DFT results

rev-vdW-DF2 predicts that CsCl-type TlI [Pm-3m] has a calculated VBM–CBM gap of 1.61 eV. Measurements on TlI (Cmcm) find a band gap of 2.79 eV.

DFT (PBEsol) predicts that ordered Ta2.5Nb0.5VC4 [P2/m] (+1.5% strain applied along the [100] axis) has a DOS near EF (about ±0.4 eV) of 0.393 states/eV per atom.

DFT (r2SCAN) gives Ag3Zn3AlSn [Pm] (same cell size and shape as Ag3Zn3InSn) a calculated VBM–CBM gap of 0.00 eV.

MACE-MPA-0 (machine-learned potential) gives CsCl-type TiRu a GH of 101.9 GPa, a Young's modulus E in the Hill approximation of 266.7 GPa, an elastic constant C11 of 418.4 GPa, an elastic constant C12 of 138.4 GPa and an elastic constant C44 of 82.26 GPa.